DFT results

With PET-MAD (a learned potential), we obtain for the Σ5(310) grain boundary of Cu doped interstitially with O at site 1 a mean segregation energy ΔE_seg per point defect of -1.04 eV, a grain boundary energy of 0.121 J/m2 and an excess volume per unit area of 0.685 Å.

With PET-MAD (a learned potential), we obtain for a Σ7(123) grain boundary in Mo with S in hole 1 and S for its roomy atom a mean segregation energy ΔE_seg per point defect of -1.63 eV, a grain boundary energy of -1.07 J/m2 and an excess volume per unit area of 1.72 Å.

With PET-MAD (a learned potential), we obtain for the S-substituted (10-12) grain boundary of Ru (small-volume site) a mean segregation energy ΔE_seg per point defect of -1.14 eV, a grain boundary energy of -0.326 J/m2 and an excess volume per unit area of 0.647 Å.

Calculations on the (20-21) ruthenium grain boundary containing an interstitial oxygen impurity in cavity 1 with r2SCAN (VASP, on a learned potential's structure, coarse mesh) yield a mean segregation energy ΔE_seg per point defect of -1.04 eV and a grain boundary energy of 0.299 J/m2.

Calculations on a Σ5(210) grain boundary in Cu with S in hole 1 and O for its roomy atom and its tight atom taken out with PET-MAD (a learned potential) yield a mean segregation energy ΔE_seg per point defect of -0.761 eV, a grain boundary energy of -0.259 J/m2 and an excess volume per unit area of 2.22 Å.

Calculations on a Σ3(112) boundary in tungsten containing an interstitial boron impurity at site 1 with PET-MAD (a learned potential) yield a mean segregation energy ΔE_seg per point defect of -1.79 eV, a grain boundary energy of -1.60 J/m2 and an excess volume per unit area of 0.506 Å.

With PET-MAD (a learned potential), we obtain for a Σ17(530) grain boundary in Cu with S for its roomy atom and its tight atom taken out a mean segregation energy ΔE_seg per point defect of -0.741 eV and an excess volume per unit area of 0.684 Å.

Calculations on a (10-12) grain boundary in Ru with O in hole 2 and S for its tight atom, in a 2-fold cell with PET-MAD (a learned potential) yield a mean segregation energy ΔE_seg per point defect of -0.826 eV, a grain boundary energy of -0.0316 J/m2 and an excess volume per unit area of 0.616 Å.